First-principles data

With r²SCAN, we obtain for YPtSi (space group P-6m2) a heat of formation of -1.25 eV/atom.
Calculations on Cr3IrN (space group Pm-3m) with r²SCAN yield an unscreened Drude ħω_p of 4.78 eV, a lowest bulk plasmon energy of 11.63 eV, a solar absorptance of an opaque sample of 39 %, a VLT (10 nm film) of 16 % and a mean imaginary part of the interband dielectric function from 800 to 2500 nm of 41.